Computed values

We ran r²SCAN on r²SCAN+rVV10 geometries on a surface Zn atom (bonded to 4 O; 2.6 Å below the adsorbate-free surface's top heavy atom) beside intact adsorbed pyridine on a-InGaZnO4 functionalized with OH at 6.9 groups/nm² (adsorbed at an areal density of 0.86/nm²) (remark: one small patch, and a learned potential made the glass; the surface is metastable, as it has a lower form; a bond of the surface opens) and found that its Zn Bader charge (ground state) is 1.31 e and its Bader charge on Zn in the core-hole state, including the charge of the hole is 1.91 e.